Calculated properties

At the DFT-HSE06 level, interstitial H near the interface of SiO<sub>2</sub> on the polar faces of Al<sub>0.25</sub>Ga<sub>0.75</sub>N (1.5 Å into amorphous SiO<sub>2</sub> from interface 1 (metal-polar Al<sub>0.25</sub>Ga<sub>0.75</sub>N(0001)/SiO<sub>2</sub>), bonded to 1 O at charge +1 and to 1 Ga at charge -1) (remark: one site in one model; a metastable level; the H stays a proton, with its electrons on the stack's own atoms; this method missed its lab check) shows a thermodynamic charge-state transition energy (+1/0) from the valence band top of Al<sub>0.25</sub>Ga<sub>0.75</sub>N of 3.43 eV, an E<sub>C</sub> − E<sub>t</sub> (+1/0, Al<sub>0.25</sub>Ga<sub>0.75</sub>N) of 0.29 eV, a Fermi level above the amorphous SiO<sub>2</sub> VBM at which charge states +1 and 0 have equal formation energy of 4.43 eV, a trap level (+1/0) below E<sub>C</sub> of a-SiO<sub>2</sub> of 3.05 eV, a thermodynamic charge-state transition energy (0/-1) from the valence band top of Al<sub>0.25</sub>Ga<sub>0.75</sub>N of 1.66 eV and an E<sub>C</sub> − E<sub>t</sub> (0/-1, Al<sub>0.25</sub>Ga<sub>0.75</sub>N) of 2.06 eV.
At the DFT-r2SCAN level, a Ga vacancy near the Si<sub>3</sub>N<sub>4</sub> interface on both polar faces of Al<sub>0.25</sub>Ga<sub>0.75</sub>N (d = 5.8 Å from interface 1 on the Al<sub>0.25</sub>Ga<sub>0.75</sub>N side, metal-polar Al<sub>0.25</sub>Ga<sub>0.75</sub>N (0001) contacting Si<sub>3</sub>N<sub>4</sub>, 4×N coordination) (remark: one site in one model; the defect moves or rebonds away from this site; the same calculation in HSE06 missed its lab check) shows a thermodynamic charge-state transition energy (+3/+2) from the valence band top of Al<sub>0.25</sub>Ga<sub>0.75</sub>N of 0.61 eV and a thermodynamic charge-state transition energy (+2/0) from the valence band top of Al<sub>0.25</sub>Ga<sub>0.75</sub>N of 0.37 eV.
According to DFT-r2SCAN, interstitial H near the interface of Al2O3 on Al0.25Ga0.75N(0001) (5.1 Å into the amorphous Al2O3 from interface 1, the Ga face, (0001), of Al0.25Ga0.75N against Al2O3, bonded to 1 O at charge +1, bonded to 2 Al at charge -1) (remark: one site in one model; its depth differs with its charge; the same calculation in HSE06 missed its lab check) has a thermodynamic charge-state transition energy (+1/-1) from the valence band top of Al<sub>0.25</sub>Ga<sub>0.75</sub>N of 2.58 eV.